{"compound": "tetragonal La4YSe5", "space_group": "#139", "system": "(110)-oriented surface, t_film = 8.9 Å", "method": "LDA", "remark": "doubtful: it includes the strain energy of another functional's geometry", "surface energy [J/m²]": 0.65}
{"compound": "orthorhombic MnPt4Co3Ni", "space_group": "#44", "method": "r²SCAN", "density of states within about 0.4 eV of the Fermi level [states/eV per atom]": 0.818, "spin polarisation near the Fermi level [%]": -42.78, "largest spin moment on one atom [μB]": 3.818, "energy of mixing from MnPt4Ni4 and MnPt4Co4 in the I4/mmm structure [meV/atom]": -1.154}
{"compound": "tetragonal BaTa5O8", "space_group": "#83", "system": "neutral V_O defect (site 2 of 2), simulation box of 28 atoms", "method": "HSE", "density of states within about 0.4 eV of the Fermi level [states/eV per atom]": 0.129}
{"compound": "BaTiRhP2", "space_group": "I-4m2", "system": "(100) surface, 7.9 Å film", "method": "BEEF-vdW", "work function [eV]": 3.85}
{"compound": "orthorhombic W7Mo5", "space_group": "#65", "system": "neutral W_Mo defect (site 2 of 3), in the molybdenum-rich limit, using a cell of 24 atoms", "method": "PET-OMat-S (machine-learned potential)", "formation energy [eV]": 0.01}
{"compound": "BaLaAl2Ge2", "space_group": "P-3m1", "system": "(11-20) surface, 8.6 Å film", "method": "r2SCAN+SOC", "remark": "doubtful: it includes the strain energy of another functional's geometry", "surface energy [J/m²]": 0.87}
{"compound": "rhombohedral Ta2CrMn3", "space_group": "#166", "system": "W_Ta defect, sublattice concentration 1/8", "method": "optPBE-vdW", "density of states within about 0.4 eV of the Fermi level [states/eV per atom]": 1.241, "spin polarisation near the Fermi level [%]": 7.77, "net spin moment of the cell [μB]": 12.5, "largest spin moment on one atom [μB]": 1.205}
{"compound": "Ti4MnRh3", "space_group": "P4/mmm", "system": "Ru substituting for Rh (next to 1 Mn, 5 Rh and 8 Ti), 1 in 12", "method": "r²SCAN", "lattice constant a [Å]": 3.064, "lattice constant c [Å]": 12.14, "mean distance from the doped site to its 14 nearest neighbours [Å]": 2.830, "change in volume per atom [%]": 0.069}